Calculated properties

When gaseous ZrCl2(NH2)2 (name: diamidodichlorozirconium) is calculated with ωB97M-V//ωB97X-D3(BJ), the Zr 4d contribution to the orbital occupied by the extra electron at the optimized anion geometry is 74 %, the Zr 5s contribution to the orbital occupied by the extra electron at the optimized anion geometry is 9 %, the H 1s contribution to the orbital occupied by the extra electron at the optimized anion geometry is 5 %, the Cl 3p contribution to the orbital occupied by the extra electron at the optimized anion geometry is 5 %, the portion of the geometry-optimised anion's extra-electron orbital falling outside the shells occupied in the free atoms is 7 % and the RMS radius of the excess-electron orbital in the relaxed anion is 1.7 Å.